Formula & Symmetry & Method & Volume [Å³ per atom] \\
\hline
SrCr$_{3}$Ga$_{5}$ & P3m1 & r2SCAN & 18.5 \\
InGaS & P3m1 & r2SCAN+rVV10 & 21.5 \\